At the r2SCAN level, FeNi2Ge [P4/mmm] (remark: not the ground state) shows a density of states within about 0.2 eV of the Fermi level of 0.602 states/eV per atom, a mean Fermi velocity of 4.029 10⁵ m/s, a spin polarisation near the Fermi level of -11.93 % and a largest spin moment on one atom of 2.749 μB.
According to PET-MAD-S 1.6 (machine-learned potential), ordered Sn0.5Ge0.25Si0.25 [P-4m2] (at 1.5 GPa) has a volume of 27.4 Å³/atom.
At the r2SCAN level, fluorite-type SiO2 [Fm-3m] shows an energy relative to the P3221 structure of 1344 meV/atom.
According to r2SCAN+SOC, Ta2I [C2/m] (remark: doubtful: it includes the strain energy of another functional's geometry) has a formation energy of 0.51 eV/atom.